First-principles data

We ran r2SCAN on HSE06 geometries on vanadium (V, which isn't a vacancy) on Ga's site in InGaZnO4 (space group P2/m) (Ga and Zn ordered in rows, charge +1, spin 1/2, about Cs symmetry, nucleus: O with 1 Ga at 1.87 Å, 2 Zn at 2.02 Å and 1 V at 2.12 Å, 2.12 Å from the atom with the most spin) (remark: in a test radical the isotropic part was over 25% off the all-electron value) and found that its isotropic ¹⁷O HFCC is 0.13 MHz and its anisotropic part b of the ¹⁷O hyperfine interaction (A∥ = a_iso + 2b) is -0.87 MHz. We ran PBEsol ΔSCF on r2SCAN+rVV10 geometries on a surface N atom (bonded to 3 Al, and to Al of the adsorbate; 1.7 Å below the adsorbate-free surface's top heavy atom) beside the adsorbed product of the step N-H* + AlCl3 → N-AlCl2* + HCl on AlN(10-10) with one NH2 adsorbed at each top-layer Al site and one H at each top-layer N site (at a coverage of 1.08/nm²) (remark: its lab check passed, but had no case like this; the product may have lower forms) and found that its nitrogen 1s ionisation energy referred to the adsorbate-free surface's vacuum level after calibration against a single measured line is 401.27 eV and its N 1s core-level shift with respect to the substrate line is 0.33 eV. We ran rev-vdW-DF2 on the reaction Al(CH3CH(CH2)CH3)2(N(CH3)2)* → Al(CH3CH(CH2)CH3)(N(CH3)2)* + CH3CH(CH2)CH3* on Al-terminated γ-TiAl(110) (remark: this method puts whole depositions too far uphill) and found that its ΔE of reaction with adsorbates at infinite separation is -0.29 eV. When tetragonal (P42/nmc) ZrO2 co-doped with 12.5 at.% Y and 6.25 at.% Mo (cation basis) (stress-free, Zr26Y4Mo2O64 SQS supercell, one configuration) is calculated with DFT (PBEsol) (remark: not checked against measurements), the short lattice constant of the pseudocubic cell is 5.100 Å, the b_pc (a_pc ≤ b_pc ≤ c_pc) is 5.120 Å and the longest pseudocubic lattice parameter is 5.191 Å. We ran rev-vdW-DF2 on W-site Ru in free-standing 2H-WS2 single layer (remark: such values missed their lab check) and found that its (2+/+) charge transition level above the VBM is -0.27 eV, its (2+/+) charge transition level below the CBM is 2.13 eV, its vacuum-aligned ε(+2/+1) is -6.20 eV, its (+/0) charge transition level above the VBM is 0.59 eV, its (+/0) charge transition level below the CBM is 1.28 eV and its vacuum-aligned ε(+1/0) is -5.34 eV. We ran G0W0@r2SCAN + r2SCAN relaxation energies on Ta at the C position in 4H-carborundum (space group #186) (lattice site of multiplicity 2 and Wyckoff letter a, bonded to 4 Si, bond lengths averaging 1.89 Å) (remark: spin-orbit coupling matters here, and is left out; less sure for a partly filled d or f shell; the host's gap may be too narrow; not converged with the cell's size; not checked against measurements) and found that its (2+/+) charge transition level above the VBM is 1.36 eV. We ran a collision-limit estimate on ωB97M-V//PBE0-D3(BJ) with Lindemann falloff on the gas-phase reaction TaF3 → TaF2 + F (remark: not checked against measurements; a ground state's spin is unsure; the products need a change of spin) and found that its common logarithm of an upper bound to k in s⁻¹ at 300 °C, N2 bath gas at 100 Pa is -43.4. We ran HSE06 on r2SCAN geometries on a Ga atom (bonded to 6 O; 3.82 Å from the defect) at an O vacancy holding one H (charge +1; as H on metal; the missing O was bonded to 4 Ga; nearest metals Ga at 1.8 Å, Ga at 2.1 Å, Ga at 2.2 Å, Ga at 2.3 Å and Ga at 3.4 Å) in amorphous-phase Ga2O3 (remark: such values missed their lab check; a learned potential made the glass) and found that its gallium-71 quadrupolar coupling C_Q is -12.7 MHz. When the reaction Hf(MeCp)2Me(OMe) → Hf(MeCp)2(OMe)* + Me* (Hf(MeCp)2Me(OMe) = methoxo(methyl)bis(methylcyclopentadienyl)hafnium) on a-HfO2 slab with 6.7 surface OH per nm² (surface cell area 1.19 nm², p = 10 Pa) is calculated with transition-state theory on r2SCAN+rVV10 (remark: this method missed its lab check on sticking probabilities; a lower path may exist; one patch of a glass that a learned potential made; other bonds change too; the product can fall back, so it assumes a further step that takes 1 s; with estimated vibrations), the log10 of the net rate per site in s⁻¹ at 150 °C, ignoring competing reactions is -8.4, the log10 of the net rate per site in s⁻¹ at 250 °C, ignoring competing reactions is -8.2, the log10 of the net rate per site in s⁻¹ at 350 °C, ignoring competing reactions is -9.6 and the log10 of the net rate per site in s⁻¹ at 450 °C, ignoring competing reactions is -10.6. We ran rev-vdW-DF2//r2SCAN+rVV10 on the etch step *Ti + *OH + HBr(g) → *Ti-Br + H2O(g) (HBr turning OH into H2O) on hydroxylated anatase TiO2(001) surface with 4.7 terminal OH per square nanometre (periodic surface cell, 1.28 nm² in area) (remark: not checked against measurements; other bonds change too) and found that its ΔE (separated reactants → separated products, best site) is -0.04 eV. When the C11b MoSi2(110) / 4 atomic planes of hcp Ti(0001) / C11b MoSi2(110) junction (layers named in order from the bottom, domain matching 3:7:3 in surface cells, strain within 0.6%, close-packed rows offset in azimuth by 19° then 19° relative to the preceding layer) is calculated with DFT (PBEsol) (remark: the same calculation in r2SCAN missed its lab check; an idealized interface), the work of adhesion of the interface between Ti and the upper MoSi2 is 4.32 J m-2. We ran detailed balance with unit sticking on rev-vdW-DF2 on F adatom on Si-terminated NiSi2(111) (remark: this method missed its lab check on binding energies) and found that its log10 of the desorption rate constant in s⁻¹ at 200 °C is -42.6, its log10 of the desorption rate constant in s⁻¹ at 300 °C is -32.6 and its log10 of the desorption rate constant in s⁻¹ at 400 °C is -25.6. We ran RPBE on the fcc Cu(111)/hcp Ru(0001) junction with 6.8 × 10¹⁴ O atoms/cm² at the interface (bottom-to-top order, 13:12 surface-cell match, maximum strain 1.4%, 16° twist between close-packed rows of successive crystals) (remark: the same calculation in r2SCAN missed its lab check; an idealized interface; the parted faces rebuild; a lower structure may exist) and found that its interface-stack work of separation, weakest plane is 0.96 J m-2. When single In atom on free-standing ML 1H-MoTe2 with one empty Te column (as adsorbed, periodic sheet model with 61 atoms) is calculated with r2SCAN+rVV10, the E_HOMO vs. vacuum level on the side with the atom is -4.68 eV and the E_LUMO − E_vac (atom side) is -4.12 eV. When surface-bound Si(CH3)2 on aluminum-terminated θ-CuAl2(001) is calculated with r2SCAN+rVV10//rev-vdW-DF2 (remark: the same calculation in rev-vdW-DF2 missed its lab check), the formation energy w.r.t. CH4(g) + SiH4(g) + H2(g) is 0.02 eV. When gaseous Ru(C6H6)(cod) (name: (benzene)(1,5-cyclooctadiene)ruthenium) is calculated with B2GP-PLYP-D3(BJ)//ωB97X-D3(BJ) (remark: not checked against measurements), the ionization energy without geometry relaxation is 7.08 eV and the adiabatic ionization potential is 6.50 eV. When an H-occupied O vacancy in amorphous In-Zn oxide with In:Zn = 1:1 (mean across sites) is calculated with HSE06 (relaxed in HSE06) (remark: a learned potential made the glass; not checked against measurements; leaves out levels buried in the valence band, so may be too shallow; some of its traps are shallow in r2SCAN, and may ionise in a larger cell), the occupied KS defect level relative to the CBM, charge state -1 is -0.52 eV. When HCl* dissociation to Cl* and H* on the W(110) surface is calculated with harmonic transition-state theory on r2SCAN+rVV10//rev-vdW-DF2 (remark: the same calculation in rev-vdW-DF2 missed its lab check on barriers; the saddle is mainly another motion than the bond's breaking), the log10(k_rev/s⁻¹) at 300 °C, per site at unit coverages is -8.5 and the log10 of the reactive sticking coefficient at 300 °C is 0.0. We ran r2SCAN+rVV10 on the ligand transfer F* + HCl → Cl* + HF, which hands Cl to a top La atom (originally bonded to 9 F) on LaF3 (0001) (periodic surface cell, 1.33 nm² in area) and found that its Bader charge of the reacting F at the TS is -0.77 e, its Bader charge of the reacting H at the TS is 0.63 e and its Bader charge of the reacting Cl at the TS is -0.68 e. When an O vacancy near the interface of GeO2 on Ge(001) (5.1 Å into the amorphous GeO2 from interface 2, total charge 0, reaction: Ge-Ge + H2 → Ge-H + H-Ge) is calculated with r2SCAN + harmonic transition-state theory (remark: one path at one site in one model; may include a change elsewhere in the stack; only H's modes are counted; no tunnelling; not checked against measurements), the deuterium kinetic isotope effect (k_H/k_D) on the forward rate constant at 125 °C is 1.5, the deuterium kinetic isotope effect (k_H/k_D) on the forward rate constant at 400 °C is 1.6, the factor by which the reverse reaction is faster with hydrogen than with deuterium at 125 °C is 1.6 and the factor by which the reverse reaction is faster with hydrogen than with deuterium at 400 °C is 1.4. When SiMe3(NHSiMe3) adsorbed on Si(100)-(2×1), with one Cl on each dimer atom (coverage 0.85 per nm², intact) is calculated with RPBE-D3//r2SCAN+rVV10 (remark: not checked against measurements), the E_slab+ads − E_slab − E_ads,free is -0.48 eV. We ran hybrid DFT (HSE06) on orthorhombic osmium diboride (space group #59) (structure optimized with r2SCAN, axes chosen so that b > c > a) and found that its mean Fermi velocity v_F is 8.03 ×10⁵ m/s. When a K interstitial in alpha-quartz silicon(IV) oxide (space group #154) (atoms exchanged with reservoirs of the pure elements) is calculated with rev-vdW-DF2 with HSE06 band edges (remark: a lower state may be missing; not checked against measurements), the defect formation energy at mid-gap is -0.10 eV and the favored charge state for the Fermi level at the gap center is 1 e. When the gas-phase dissociative ionization e⁻ + Hf(OMe)4(PH3) → Hf(OMe)3(PH3) + OCH3⁺ (rearranged) + 2 e⁻ is calculated with r2SCAN-D4//ωB97X-D3(BJ) (remark: not checked against measurements), the thermochemical threshold E_th(0 K) is 12.17 eV. When H at the Σ11 (113)[1-10] symmetric tilt grain boundary in bcc Mo (one solute atom per 0.99 nm²) is calculated with RPBE (remark: only its sign in r2SCAN was checked against measurements), the Rice-Wang change in cleavage work per impurity atom (negative when embrittling), impurity at its minimum-energy site on either cleaved surface is -0.65 eV. We ran PBE0-D3(BJ)//ωB97X-D3(BJ) on the gas-phase dissociative electron attachment e⁻ + Ti(NMe2)2(OH)2 → Ti(NMe2)(OH)2⁻ + NMe2 (remark: not checked against measurements; a ground state's spin is unsure) and found that its thermochemical threshold E_th(0 K) is 3.01 eV. We ran ωB97M-V//ωB97X-D3(BJ) on the product complex of the gas-phase reaction Hf(CH3)2Cp2 + SiCl(OSiH3)3 → Hf(CH3)Cp2Cl + Si(CH3)(OSiH3)3 (singlet; second reactant: a molecular model of a chloride; surface modeled: silica) (remark: not checked against measurements) and found that its enthalpy relative to the separated reactants at 298 K is -143.5 kJ mol⁻¹. We ran scalar-relativistic ωB97M-V on the isolated neutral V–Cd diatomic system (lowest-lying state found, classical elastic scattering, repulsive part of the interaction, vs. relative kinetic energy) (remark: not checked against measurements) and found that its σ_m at 100 eV is 4.31 Å², its σ_m at 300 eV is 2.59 Å², its σ_m at 1000 eV is 1.40 Å² and its σ_m at 3000 eV is 0.730 Å². When one N atom replacing one O atom in amorphous In-Ga oxide (In:Ga atomic ratio 1:2) (at an O site originally bonded to Ga at 1.85 Å, In at 2.12 Å, In at 2.19 Å, Ga at 2.21 Å, Fermi level at the conduction band minimum, against ½N2 and ½O2) is calculated with HISS (remark: a learned potential made the glass; not checked against measurements, and a related check on crystals missed; a single hole may be bound too weakly; one site in one model; a lower form of another sort isn't counted), the defect formation energy, q = 0 is 6.00 eV. We ran r2SCAN+rVV10 with HSE06 band edges + a hydrogenic model with r2SCAN's band mass on Si on Te's site in α-GeTe (space group R3m) (in the growth that favours it most, with chemical potentials relative to the elements of -0.11 eV for Si and -0.08 eV for Te) (remark: not checked against measurements) and found that its E_f(q = 0, E_F = E_VBM) is 1.81 eV and its E_f(q = -1, E_F = E_VBM) is 1.81 eV. When Lu-doped wurtzite AlN with Lu on 8.33% of cation sites ((0001) film, -2% biaxial strain, one Al44Lu4N48 SQS) is calculated with r2SCAN+rVV10 (remark: not checked against measurements), the ε_11^S (static, ⊥ c) is 7.93 and the static dielectric tensor component ε_33 at fixed strain is 9.43. We ran hybrid DFT (HSE06) on substitutional N at the O site in a-InGaZnO with In:Ga:Zn = 2:3:1 (4-fold O site, pre-defect distances 1.86/2.06 Å to Ga and 2.20/2.23 Å to In) (remark: a learned potential made the glass; not checked against measurements, and a related check on crystals missed; a single hole may be bound too weakly; one site in one model) and found that its (+/0) charge transition level below the CBM is 0.89 eV, its (0/−) charge transition level below the CBM is 1.50 eV, its (+/0) charge transition level above the VBM is 1.94 eV and its (0/−) charge transition level above the VBM is 1.33 eV.